Si2N2O (space group No. 36), arsenic hopping between interstitial positions, path: the lowest for long-range travel along one line, charge -1 by HSE (remark: a rival form or path lies close; not checked against measurements) → lowest eigenvalue of the saddle-point elastic dipole tensor relative to the orientation-averaged ground state (positive for lattice expansion) -0.3 eV, middle eigenvalue of ΔP = P_saddle − ⟨P_ground state⟩, with ⟨ ⟩ the average over orientations (positive for lattice expansion) 6.1 eV, maximum eigenvalue of the elastic dipole difference P_saddle − ⟨Pgs⟩, with ⟨ ⟩ the average over orientations (positive = expansive) 19.2 eV
Ti2Rh (space group No. 139), single-crystalline, (110) top surface, I ∥ [1-10], specularity parameter p = 0 at all surfaces by r²SCAN + a Boltzmann size-effect model (remark: not checked against measurements; its bulk resistivity comes from a calculation that missed its lab check) → ρ_film (5 nm, 295 K) 13.8 uOhm cm, ρ_film (10 nm, 295 K) 11.3 uOhm cm, ρ_film (20 nm, 295 K) 9.85 uOhm cm
the aqueous cleavage of the Si-Si bond of SiH-Si under the dimer of a nine-atom cage cut from Si(100) and capped with H (a cluster model of silicon) by water, 3 further explicit waters, in pure water, direct path with no adduct by ωB97M-V/SMD//B3LYP-D4 (remark: this method missed its lab check) → complexation free energy at 25 °C (reactant complex minus separated reactants) 22.6 kJ/mol, Gibbs energy of the first transition state relative to the separated reactants (Si-O forms, Si-Si breaks and 2 H transfers, 25 °C) 128.7 kJ/mol, relative Gibbs energy ΔG of the intermediate (bond cleaved, incoming group bound to the central atom, 25 °C, separated reactants as zero) 107.7 kJ/mol, Gibbs free energy change from the isolated reactants to the second transition state (involving 2 H transfers) at 25 °C 109.6 kJ/mol, ΔG(separated reactants → product complex) at 25 °C -34.6 kJ/mol
near-surface H out-diffusion in Ir(111), from the most stable absorbed state of H at depth 2.15–4.3 Å to that at depth ≤ 2.15 Å, at 1.7 atoms/nm², tunneling ignored by RPBE + harmonic transition-state theory on rescaled rev-vdW-DF2 geometries and vibrations → log₁₀(k/s⁻¹) at 200 °C 7.1, log₁₀(k/s⁻¹) at 300 °C 8.1, log₁₀(k/s⁻¹) at 400 °C 8.8
amorphous Al2O3 with 7.2 OH per nm², reaction O-H* + MoCp2H2 → O-MoH2(C5H5)* + CpH (MoCp2H2 = bis(cyclopentadienyl)dihydridomolybdenum) at a full inhibitor layer of aniline (bound by aniline + OH* → C6H6N* + H2O; 4.5 per nm²), less one molecule per cell,, 1.11 nm² cell by HSE06-D3(BJ)//r²SCAN+rVV10 (remark: not checked against measurements; from a constrained structure, not a true saddle; one patch of a glass that a learned potential made; the slab has a lower form) → ΔETS (vs. separated reactants) 5.63 eV, ETS − EIS, with the adsorbed state as initial state (IS) 6.39 eV, transition-state destabilization by the inhibitor (positive if raised), inhibited minus uninhibited surface at their respective best sites 4.98 eV
α-cristobalite SiO2(101) surface with 4.9 single silanol groups per nm², C atom (in C4H8O; bonded to 2 H and 2 C; one of 2 alike) of reacted butanal (turned into C4H9O2 (with OH from the slab, on Si)), at a coverage of 0.61/nm² by r²SCAN ΔSCF on r²SCAN+rVV10 geometries (remark: its lab check passed, but had no case like this; other products may be lower) → C 1s XPS binding energy referred to the vacuum level of the surface before adsorption and calibrated to a single measured peak 290.14 eV
gas-phase dissociative electron attachment e⁻ + PMe2(OSiMe3) → PMe2⁻ + OSiMe3 by PBE0-D3(BJ)//ωB97X-D3(BJ) (remark: not checked against measurements) → thermochemical reaction threshold ΔE(0 K) 3.63 eV
InGaZnO4 (amorphous), In atom (bonded to 5 O at 2.09 to 2.31 Å), sample 8, generated by quenching, no defect introduced by HSE06 on r²SCAN geometries (remark: such values missed their lab check, which had only other elements; a learned potential made the glass) → indium-115 quadrupolar coupling C_Q 459 MHz